Simulation summary

| formula | case | theory | remark | result |
|---|---|---|---|---|
| perovskite-phase SrTiO₃ with 1 calcium substituted for titanium and 1 oxygen vacancy for every 4 formula units | lowest arrangement found, stress-free, space group Cm | r2SCAN+rVV10 | not checked against measurements; the perovskite cell is partly reconstructed | calculated bandgap energy 2.61 eV |
| wurtzite AlN doped with 8.33% La on the cation sites | (0001) film at +1% biaxial strain, one quasi-random Al44La4N48 cell | HSE06 on r2SCAN+rVV10 geometries | this method missed its lab check | calculated bandgap energy (counting any defect levels) 4.20 eV |
| charge-compensated Y-doped tetragonal ZrO₂ (P42/nmc) with Y on 6.25% of cation sites and vacancies on 1.56% of O sites | clamped to the polar phase's (111) plane at -1% biaxial strain, in its own lowest orientation, one quasi-random Zr30Y2O63 cell | HSE06 on r2SCAN+rVV10 geometries | not checked against measurements | calculated bandgap energy (counting any defect levels) 5.66 eV |
| zinc blende GaN with Mg on 4.17% of the cation sites and Si on 4.17% of the cation sites | stress-free, one quasi-random Ga44Mg2Si2N48 cell | PBEsol | the same calculation in HSE06 missed its lab check | calculated bandgap energy (counting any defect levels) 1.49 eV |
| perovskite SrTiO₃/LaScO₃ (110) superlattice | 1 and 1 cation planes in turn, stress-free, space group P21 | DD-PBE0 on r2SCAN+rVV10 geometries | not checked against measurements | calculated bandgap energy 4.83 eV |
| wurtzite ZnO with Li on 16.7% of the cation sites and Al on 16.7% of the cation sites | stress-free, one quasi-random Zn32Li8Al8O48 cell | HSE06 | this method missed its lab check | calculated bandgap energy (counting any defect levels) 2.63 eV |
| a (110) superlattice of rutile TiO2 and GeO2 | 2 and 1 cation planes in turn, stress-free, space group Cmmm | HSE06 on r2SCAN+rVV10 geometries | not checked against measurements | calculated bandgap energy 3.32 eV |
| O-deficient orthorhombic Pca2_1 Hf₀.₅Zr₀.₅O₂ with uncompensated vacancies on 3.12% of the O sites | (111) film at -2% biaxial strain, one quasi-random Hf16Zr16O62 cell | r2SCAN+rVV10 | not checked against measurements | calculated bandgap energy (counting any defect levels) 1.76 eV |
| charge-compensated Y-doped tetragonal HfO₂ (P42/nmc) with Y on 6.25% of cation sites and vacancies on 1.56% of O sites | clamped to the polar phase's (001) plane at -2% biaxial strain, in its own lowest orientation, one quasi-random Hf30Y2O63 cell | HSE06 on r2SCAN+rVV10 geometries | not checked against measurements | calculated bandgap energy (counting any defect levels) 6.01 eV |
| wurtzite ZnO doped with 50% Mg on the cation sites | (0001) film at -2% biaxial strain, one quasi-random Zn24Mg24O48 cell, lowest unconstrained path found for polarization reversal in 48 formula units | HSE06 on r2SCAN+rVV10 geometries | - | calculated bandgap energy (at the transition state) 3.71 eV |
| monoclinic (P21/c) ZrO2 with Er on 6.25% of the cation sites and compensating vacancies on 1.56% of the O sites | stress-free, one quasi-random Zr30Er2O63 cell | r2SCAN+rVV10 | not checked against measurements; 4f levels left out | calculated bandgap energy (counting any defect levels) 3.99 eV |
| polar orthorhombic (Pca21) Hf0.5Zr0.5O2 with S on 3.12% of the anion sites | stress-free, one quasi-random Hf16Zr16O62S2 cell | HSE06 on r2SCAN+rVV10 geometries | not checked against measurements | calculated bandgap energy (counting any defect levels) 3.95 eV |
| perovskite SrTiO₃ supercell of 8 formula units with 1 Ti vacancy and 2 O vacancies | lowest arrangement found, stress-free, space group P1 | PBEsol | not checked against measurements | calculated bandgap energy 1.80 eV |
| zb-GaN:B with B on 6.25% of cation sites | stress-free, one quasi-random Ga45B3N48 cell | r2SCAN+rVV10 | the same calculation in HSE06 missed its lab check | calculated bandgap energy (counting any defect levels) 2.35 eV |
| Sc-substituted polar orthorhombic ZrO₂ with Sc on 6.25% of cation sites and 1.56% of the O sites vacant to compensate it | (111) film at +1% biaxial strain, one quasi-random Zr30Sc2O63 cell, uniform polarization reversal through the tetragonal structure | HSE06 on r2SCAN+rVV10 geometries | - | calculated bandgap energy (at the transition state) 5.33 eV |
| La,Gd-codoped t-HfO₂ (P42/nmc) with 6.25% La and 6.25% Gd on the cation sublattice and 3.12% of O sites vacant for charge compensation | stress-free, one quasi-random Hf28La2Gd2O62 cell | HSE06 | not checked against measurements; the tetragonal cell is distorted, and is tetragonal only on average; 4f levels left out | calculated bandgap energy (counting any defect levels) 5.85 eV |
| monoclinic HfO₂ (P21/c), 50% Zr on cation sites, with adjacent dopant planes stacked along the polar phase's c axis | stress-free, Hf16Zr16O64 cell | HSE06 on r2SCAN+rVV10 geometries | - | calculated bandgap energy (counting any defect levels) 5.38 eV |
| monoclinic (P21/c) ZrO2 with Ni on 3.12% of the cation sites and compensating vacancies on 1.56% of the O sites | stress-free, one quasi-random Zr31NiO63 cell | r²SCAN | not checked against measurements | calculated bandgap energy (counting any defect levels) 2.64 eV |
| charge-compensated Al-doped tetragonal Hf₀.₅Zr₀.₅O₂ (P42/nmc) with Al on 6.25% of cation sites and vacancies on 1.56% of O sites | clamped to the polar phase's (001) plane at 0% biaxial strain, in its own lowest orientation, one quasi-random Hf15Zr15Al2O63 cell | HSE06 on r2SCAN+rVV10 geometries | not checked against measurements; the tetragonal cell is distorted, and is tetragonal only on average | calculated bandgap energy (counting any defect levels) 5.64 eV |
| tetragonal HfO₂:Si (P42/nmc, Si at 6.25% of cations) | clamped to the polar phase's (001) plane at +2% biaxial strain, in its own lowest orientation, one quasi-random Hf30Si2O64 cell | HSE06 on r2SCAN+rVV10 geometries | not checked against measurements; the tetragonal cell is distorted, and is tetragonal only on average | calculated bandgap energy (counting any defect levels) 6.18 eV |
| B1-phase GaN with Lu occupying 16.7% of cation sites | stress-free, one quasi-random Ga40Lu8N48 cell | HSE06 on r2SCAN+rVV10 geometries | this method missed its lab check | calculated bandgap energy (counting any defect levels) 2.30 eV |
| Sc-doped wurtzite AlN with Sc on 25% of cation sites, confined to alternate (0001) planes | stress-free, Al36Sc12N48 cell | HSE06 on r2SCAN+rVV10 geometries | this method missed its lab check | calculated bandgap energy (counting any defect levels) 4.86 eV |
| wurtzite Al0.67Sc0.33N with B on 8.33% of the cation sites | (0001) film at -2% biaxial strain, one quasi-random Al28Sc16B4N48 cell, uniform polarization reversal through the layered hexagonal structure | HSE06 on r2SCAN+rVV10 geometries | - | calculated bandgap energy (at the transition state) 2.65 eV |
| wurtzite AlN doped with 16.7% Y on the cation sites | (0001) film at -3% biaxial strain, one quasi-random Al40Y8N48 cell | HSE06 on r2SCAN+rVV10 geometries | this method missed its lab check | calculated bandgap energy (counting any defect levels) 4.70 eV |